Calculated properties

a Si dangling bond (backed by two Ge and one Si) with added F near the interface of HfO2/SiO2 on Si0.75Ge0.25(001) strained to Si (0.6 Å into the Si0.75Ge0.25 from interface 4, the lower (001) face of Si0.75Ge0.25 against SiO2) was studied in HISS (remark: one site in one model; shallow levels aren't counted; a lower structure may be missing), where its stable charge across the gap of Si0.75Ge0.25 equals 0.00 e.